When a C atom (in C8H20N2OTa; bonded to 3 H and C; C-C 1.52 Å; one of 2 alike) of the adsorbed product of the step O-Ta(NtBu)(NEt2)2* + H2O → O-Ta(NtBu)(NEt2)(OH)* + HNEt2 (earlier: Ta(NtBu)(NEt2)3 binds at O-H and loses NEt2 as HNEt2) on hydroxylated monoclinic HfO<sub>2</sub>(-111) surface (2.3 terminal OH/nm², 2.3 bridging OH/nm²) (surface concentration Γ = 0.76 nm⁻²) is calculated with HSE06 ΔSCF on r2SCAN+rVV10 geometries (remark: not checked against measurements; the product may have lower forms), the core-level C 1s binding-energy shift (relative to C bonded to 3 H and C in gaseous Ta(NtBu)(NEt2)3, C-C 1.53 Å) is 0.55 eV.
We ran DFT (PBEsol) on interstitial B at the coincidence interface of tetragonal MoSi2(110) with TiN(001) (one impurity atom per 1.06 nm², near-coincidence match of 6:12 surface cells, in-plane rotation 1.7°, misfit accommodated by straining TiN 2.7% and -3.8%) (remark: the same calculation in r2SCAN missed its lab check; an idealized interface, with no sites tried inside the TiN) and found that its change in Griffith work of interfacial separation per solute atom (Rice-Wang, negative if embrittling), solute on the MoSi<sub>2</sub> fracture surface is 1.14 eV.
When the reaction Al* + 3 F* + Hacnac(g) → Al vacancy + AlF2(acnac)(g) + HF(g) (acnac = 4-iminopent-2-en-2-olate) at a top Al atom (originally bonded to 3 F and 3 O) on fluorinated α-Al<sub>2</sub>O<sub>3</sub> (0001) surface with an F coverage of 10.2 nm⁻² (rebuilt surface, 1.37 nm² simulation cell) is calculated with rev-vdW-DF2//r2SCAN+rVV10 (remark: r2SCAN+rVV10 missed its lab check on which materials etch; the surface has many rebuilt forms, and lower ones may exist), the energy change of the overall reaction per etched atom is 3.14 eV.
When gaseous Sb(NCO)3 (name: tris(isocyanato)antimony) is calculated with CCSD(T)//ωB97X-D3(BJ) (remark: not checked against measurements), the first vertical ionization energy is 10.67 eV, the ionization energy (adiabatic) is 10.06 eV, the EA_vert is 0.48 eV, the adiabatic electron affinity (AEA) is 1.89 eV and the first VDE of the corresponding monoanion is 3.78 eV.
We ran PBEsol on rescaled r2SCAN geometries on cleavage fracture on (111) planes in lead sulfide (PbS) (space group Fm-3m) (cut with steps, periodic cell with sides 8.45 and 8.45 Å and included angle 60°) (remark: not checked against measurements; may be of another magnetic state; may depend on the slab's thickness) and found that its relaxed work of separation W<sub>sep</sub> for the lowest-energy structure found with r2SCAN (both surfaces combined) is 0.886 J/m2.
We ran DD-PBE0 on HSE06 geometries on the point defect Zr<sub>Ga</sub> in gallium arsenide (GaAs) (charge 0, spin 1/2, about D2 symmetry, nucleus: Ga with 4 As at 2.44 to 2.45 Å, 8.04 Å from the atom with the most spin, mean of 4 alike) and found that its N↑ − N↓ in the atom's Voronoi cell is 0.002 electrons.
When Ga adatom on a freestanding 2H-MoTe<sub>2</sub> monolayer is calculated with rev-vdW-DF2 (remark: such values missed their lab check), the (1+/0) charge transition level above the VBM is 0.80 eV, the (1+/0) charge transition level below the CBM is 0.31 eV, the CTL (+1/0) w.r.t. vacuum is -4.28 eV, the (0/1−) charge transition level above the VBM is 1.38 eV, the (0/1−) charge transition level below the CBM is -0.27 eV and the CTL (0/-1) w.r.t. vacuum is -3.70 eV.
When an In atom (bonded to 6 O; 3.89 Å from the defect) at an O vacancy holding one H (charge +1; as H on metal; the missing O was bonded to 1 In and 2 Zn; nearest metals Zn at 1.9 Å, Zn at 2.0 Å, In at 2.1 Å, In at 3.3 Å and Ga at 3.4 Å) in In-Ga-Zn oxide (amorphous, 3:1:2 metal atomic ratio) is calculated with DFT (r2SCAN) (remark: such values missed their lab check, which had only other elements; a learned potential made the glass), the quadrupole coupling constant C_Q of ¹¹⁵In is -107 MHz and the EFG asymmetry parameter η is 0.77.
We ran CCSD(T)//ωB97X-D3(BJ) on gaseous SiH(NMe2)3 (name: tris(dimethylamino)silane (3DMAS)) (remark: not checked against measurements) and found that its ionization energy (adiabatic) is 7.43 eV.
When a shorted capacitor of wurtzite Al0.67Sc0.33N (0001) between Mo(110) electrodes (8 cation planes thick, ordered alloy with zigzag chains of the rarer cation, bcc Mo strained to fit the film, single domain, with Mg in place of all the outermost cations at its top interface, polarized away from the top interface) is calculated with RPBE on r2SCAN+rVV10 geometries (remark: the same calculation in HSE06 missed its lab check), the n-type SBH (polarization away from the interface) is 1.44 eV, the electron Schottky barrier height with polarization pointing toward the interface is 1.16 eV, the hole barrier height for polarization directed away from the interface is 1.41 eV and the hole barrier Φ<sub>h</sub> at the interface with positive bound polarization charge is 1.70 eV.
When Si–O bond cleavage in the low-k organosilicate cluster model Si(CH<sub>3</sub>)(OH)<sub>2</sub>–OSi(OH)<sub>3</sub> by HF<sub>2</sub>⁻ with NH<sub>4</sub>⁺ in aqueous solution (explicit solvation by 3 extra waters, 1 molar etchant in preassociated form, associative channel, distinct from the lowest channel identified) is calculated with r2SCAN-D4/SMD//B3LYP-D4 (remark: this method missed its lab check), the largest free energy barrier at 25 °C measured from the reactants or any preceding minimum is 54.6 kJ mol⁻¹.
When an O atom (bonded to 3 Ga; 3.10 Å from the defect) at interstitial H (charge +1; as a hydroxyl; nearest metals Ga at 2.4 Å, Ga at 2.5 Å, Ga at 3.0 Å, Ga at 3.1 Å and Ga at 3.2 Å) in Ga<sub>2</sub>O<sub>3</sub> with an amorphous structure is calculated with LAK on r2SCAN geometries (remark: such values missed their lab check; a learned potential made the glass), the ¹⁷O NMR quadrupolar coupling parameter C_Q is 4.10 MHz.
When the point defect Si<sub>C</sub> in 3C-silicon carbide (3C polytype, charge +1, spin 1/2, about Cs symmetry, nucleus: Si with 4 Si at 2.16 to 2.24 Å, part of the defect and with the most spin) is calculated with r2SCAN on HSE06 geometries, the N↑ − N↓ in the atom's Voronoi cell is 0.220 electrons.
When the acid dissociation [Cd(C<sub>2</sub>H<sub>5</sub>O<sub>7</sub>P<sub>2</sub>)(H<sub>2</sub>O)<sub>4</sub>]⁻ ⇌ [Cd(C<sub>2</sub>H<sub>4</sub>O<sub>7</sub>P<sub>2</sub>)(H<sub>2</sub>O)<sub>4</sub>]²⁻ + H⁺ in aqueous solution (ligand, in any protonation state: 1-hydroxyethane-1,1-diphosphonate) is calculated with ωB97M-V/C-PCM//B3LYP-D4 with no outer waters and a literature proton hydration energy (remark: the same calculation in ωB97M-V/SMD missed its lab check), the acid dissociation constant (pKa) at 25 °C is 13.5.
When Y/V co-substituted Pca2₁ ZrO<sub>2</sub> (Y on 6.25% of cation sites, V on 6.25% of cation sites) (stress-free, one Zr<sub>28</sub>Y<sub>2</sub>V<sub>2</sub>O<sub>64</sub> SQS, monodomain, 1 = long axis, 3 = polarization direction with fluorite as the nonpolar reference) is calculated with DFT (LDA) (remark: not checked against measurements), the second-order elastic constant C44 is 71 GPa, the second-order elastic constant C55 is 66 GPa and the second-order elastic constant C66 is 93 GPa.
When the Ge<sub>C</sub>–N<sub>C</sub> pair in cubic diamond (carbon) (charge-state-specific ground-state geometry) is calculated with DFT (r2SCAN), the relaxation volume for q = -1, E<sub>F</sub> at the VBM is 13.1 Å³, the relaxation volume for q = -1, E<sub>F</sub> at the CBM is 12.3 Å³, the (dE_f/dε_∥)_min over orientations, (001) biaxial strain, tension positive, q = -1, E<sub>F</sub> = E<sub>VBM</sub> is -771 meV/%, the maximum dE_f/dε over defect orientations for biaxial tensile strain in the (001) plane, q = -1, E<sub>F</sub> at the VBM is -437 meV/%, the strain derivative of the defect formation energy for uniaxial stress along [110] (tensile strain positive), charge state -1, E<sub>F</sub> at the VBM, minimum over defect orientations is -510 meV/% and the max. dE_f/dε over orientations (uniaxial stress ∥ [110], tensile ε > 0, q = -1, E<sub>F</sub> = E<sub>VBM</sub>) is -186 meV/%.
We ran optB88-vdW//rev-vdW-DF2 on the elementary step CH<sub>3</sub>OH* → CH<sub>2</sub>OH* + H* on Ru(0001) precovered with 1.9 cyclopentadienyl groups per nm² (1.59 nm² surface supercell) (remark: the same calculation in rev-vdW-DF2 missed its lab check on clean surfaces' barriers) and found that its activation energy (E<sub>a</sub>) relative to the adsorbed reactant state is 0.80 eV and its E<sub>a</sub> of the reverse step, with the products adsorbed apart as the reference is 0.88 eV.
We ran DD-PBE0 on HSE06 geometries on the point defect Co<sub>Ti</sub> in anatase titanium dioxide (charge -1, spin 2, about Cs symmetry, nucleus: Ti with 6 O at 1.87 to 2.00 Å, 3.78 Å from the atom with the most spin) (remark: not checked against measurements) and found that its ⁴⁷Ti QCC is -10.3 MHz.
We ran r2SCAN with semicore states on an O atom (bonded to 2 In and 1 Ga at 1.82 to 2.16 Å) in amorphous In-Ga-Zn oxide (In:Ga:Zn = 5:1:6) (defect-free, quenched sample 7) (remark: such values missed their lab check; a learned potential made the glass) and found that its ¹⁷O NMR quadrupolar coupling parameter C_Q is 5.67 MHz.
We ran r2SCAN on r2SCAN+rVV10 geometries on intact adsorbed EtOH on bare Si0.5Ge0.5(100), with buckled dimers (p(2×2)) (coverage 0.82 per nm²) (remark: one random arrangement of the alloy) and found that its ΔE<sub>vac</sub> (adsorbate-covered minus adsorbate-free surface) is -0.75 eV.
When the Li<sub>Al</sub>–V<sub>N</sub> pair in aluminum nitride (AlN) (charge +2, spin 1/2, about Cs symmetry, nucleus: N with 4 Al at 1.89 to 1.90 Å, 2.9 Å from the atom with the most spin, mean of 2 alike) is calculated with DD-PBE0 on HSE06 geometries, the isotropic hyperfine parameter A<sub>iso</sub> of ¹⁴N is 3.09 MHz, the ¹⁴N anisotropic hyperfine constant b (A∥ = a + 2b) is 2.78 MHz, the ¹⁴N nuclear quadrupole coupling constant is 0.32 MHz and the N↑ − N↓ in the atom's Voronoi cell is 0.048 electrons.
We ran r2SCAN+rVV10//rev-vdW-DF2 on HCOOH adsorbed on Ir(111) precovered with 1.2 (EtCp) per nm² (1.61 nm² cell) (remark: the same calculation in rev-vdW-DF2 missed its lab check on clean surfaces; the clean surface's cell may differ in width) and found that its adsorption energy relative to that on the clean surface (positive = destabilized) is 0.11 eV.
When an O atom (neighbours Ga at 1.86 Å (which has 5 O), Zn at 1.87 Å (4 O), Zn at 1.91 Å (4 O); 2.98 Å from the defect) at an O vacancy (charge +2; the missing O was bonded to 1 Ga and 3 Zn; nearest metals Zn at 1.7 Å, Ga at 2.3 Å, Ga at 2.6 Å, Zn at 2.8 Å and Zn at 2.8 Å) in In-Ga-Zn oxide (amorphous, 1:3:6 metal atomic ratio) is calculated with r2SCAN with half a core hole (remark: such values missed their lab check; a learned potential made the glass; includes a lasting rearrangement of the glass), the chemical shift of the O K absorption edge onset vs. the same atom with the defect absent is -0.67 eV and the shift in the center of gravity of the O K-edge absorption relative to the same atom without the defect is 0.26 eV.
We ran hybrid DFT (HSE06) on the Sn<sub>In</sub>–H<sub>i</sub> pair in indium phosphide (InP) (charge-state-specific ground-state geometry) (remark: the pair may not be bound) and found that its defect level E(+2/0) − E<sub>v</sub>, hydrostatic strain with ΔV/V₀ = -1.5% is 0.717 eV, its defect level E(+2/0) − E<sub>v</sub>, hydrostatic strain with ΔV/V₀ = +1.5% is 0.769 eV, its defect level (+2/0) above E<sub>v</sub> with -2% biaxial strain in the (001) plane, in the energetically preferred orientation is 0.648 eV, its defect level (+2/0) above E<sub>v</sub> with +2% biaxial strain in the (001) plane, in the energetically preferred orientation is 0.662 eV, its ε(+2/0) − E<sub>VBM</sub> for the lowest-energy orientation under [110] uniaxial stress at -1% strain is 0.680 eV and its ε(+2/0) − E<sub>VBM</sub> for the lowest-energy orientation under [110] uniaxial stress at +1% strain is 0.721 eV.
We ran r2SCAN+rVV10//rev-vdW-DF2 on CH<sub>2</sub>OH* → HCHO* + H* on Rh(100) (remark: the same calculation in rev-vdW-DF2 missed its lab check) and found that its activation energy (E<sub>a</sub>) relative to the adsorbed reactant state is 0.63 eV.
When an O atom (bonded to 2 In and 1 Ga; 3.57 Å from the defect) at an O vacancy (charge +2; the missing O was bonded to 2 In, 1 Ga and 1 Zn; nearest metals Zn at 2.2 Å, Ga at 2.3 Å, In at 2.5 Å, In at 2.5 Å and Ga at 3.2 Å) in amorphous In-Ga-Zn oxide (In:Ga:Zn = 4:1:1) is calculated with DFT (r2SCAN) (remark: not checked against measurements; a learned potential made the glass; includes a lasting rearrangement of the glass; without the cell's charged background, about 0.2 eV higher per unit of positive charge; with the core hole its sign may differ), the initial-state O 1s binding energy relative to the average for oxygen in the defect-free film is -0.20 eV and the initial-state chemical shift of the O 1s XPS binding energy from the same atom's defect-free value is -0.12 eV.
When an O atom (bonded to 2 In and 1 Ga at 1.82 to 2.34 Å) in amorphous indium gallium oxide with an atomic In:Ga ratio of 1:1 (no defects, quench #6) is calculated with LAK on r2SCAN geometries (remark: such values missed their lab check; a learned potential made the glass), the ¹⁷O NMR quadrupolar coupling parameter C_Q is 3.43 MHz.
We ran rev-vdW-DF2 on r2SCAN+rVV10 geometries on one Re atom on suspended single-layer 1H-MoSe<sub>2</sub> with two vertically aligned Se vacancies, one per face (remark: not checked against measurements; leaving the opening costs more) and found that its barrier to cross the sheet from its landing position is 1.20 eV and its barrier to cross the sheet from its most stable binding site is 1.25 eV.
When Ti on Hf's site next to interstitial H in HfZrO4 (space group Pc) (polar orthorhombic phase, Hf and Zr in alternate (001) planes, charge +1, atom: Ti with 7 O at 1.97 to 2.23 Å and 1 H at 2.34 Å, part of the defect) is calculated with HSE06 ΔSCF on r2SCAN geometries (remark: such values missed their lab check, which had only other elements), the Ti 2p core-level binding energy shift relative to substitutional Ti on the Hf site in charge state 0 is 0.37 eV.
We ran HISS + transition-state theory with r2SCAN prefactors on V_O in a-In-Zn-O (In:Zn = 1:2) (model 1 (156 atoms/cell)) (remark: a learned potential made the glass; not checked against measurements) and found that its log10 D<sub>0</sub> (cm²/s), q = +2, 100–400 °C is -0.6.
When the reaction cyclo[C(CHC)CCHCHCH]* → cyclo[C(CH)CCHCHCH]* + C* on Al-terminated Ni2Al3(10-11) is calculated with harmonic transition-state theory on RPBE//rev-vdW-DF2, the log₁₀ of the forward rate constant k<sub>f</sub> (s⁻¹) at 200 °C is 1.9, the log₁₀ of the forward rate constant k<sub>f</sub> (s⁻¹) at 300 °C is 3.8, the log₁₀ of the forward rate constant k<sub>f</sub> (s⁻¹) at 400 °C is 5.2 and the base-10 logarithm of the per-site reverse rate constant in s⁻¹ at 300 °C and unit coverages is 2.2.
We ran DFT (r2SCAN) on N on Si's site with added H near the interface of nitrided SiO2 on Si(001) (4.2 Å deep in Si, measured from interface 1) (remark: one site in one model; not checked against measurements) and found that its binding energy E<sub>b</sub> (> 0 if bound) with respect to the H interstitial 8.6 Å deep in Si, for E<sub>F</sub> at the Si VBM is 1.92 eV, its binding energy E<sub>b</sub> vs. H_i located 8.6 Å into the Si (E<sub>F</sub> at mid-gap of Si, positive = bound) is 2.30 eV and its energy gained on trapping H from an interstitial site 8.6 Å deep in the Si with E<sub>F</sub> at the bottom of the Si conduction band is 2.23 eV.